DFT results

TASK run on Si vacancy near the SiO2/4H-SiC(11-20) interface, 0.7 Å from interface 2 inside the 4H-SiC, coordinated by 3 C and 1 O (remark: one site in one model; a metastable level in HSE06; the defect moves or rebonds away from this site; includes a wider rearrangement of the stack; its rebonding leaves an atom further out short of a bond; a broken-symmetry spin state; the same calculation in HSE06 missed its lab check) finished: transition level above valence band of 4H-SiC (+1/0) = 2.18 eV, transition level above valence band of 4H-SiC (0/-1) = 1.23 eV